Simulation summary

| Formula | Symmetry | System | Theory | Remark | Mean atomic volume [Å3/atom] |
|---|---|---|---|---|---|
| CrPdNi4 | F-43m, #216 | - | PET-OMat-S (machine-learned potential) | not the ground state | 12.0 |
| Al2NP | R3m, #160 | (0001) biaxial strain, ε = -3% | HSEsol | - | 14.1 |